Calculated properties

Q: What does PBE0-D3(BJ) on r2SCAN+rVV10 geometries give for one Xe atom in amorphous SiN:H containing 20 at.% hydrogen (modeled as Si44N62H26) (remark: not checked against measurements; the glass is a bond-switching model; in some cells counted from a lower form of the glass)?
A: The median percolation barrier for diffusion through 5 glass cells, each measured from its deepest site is 4.37 eV.

Q: What does rev-vdW-DF2 on r2SCAN+rVV10 geometries give for one NO molecule in carbon-doped oxide (SiCOH) with two CH3 for every three Si (amorphous Si27C18O45H54 model) (at one cell's bottleneck, centred 1.74 Å from the nearest atom of the undisturbed glass, closest contact O to H 2.51 Å) (remark: not checked against measurements; the glass is a bond-switching model; the search can miss sites where the gas takes an electron or reacts; what the saddle joins is unconfirmed; a structure isn't fully relaxed; the top is approximate, as no saddle converged)?
A: The percolation barrier for diffusion through the glass, measured from the deepest site is 0.20 eV.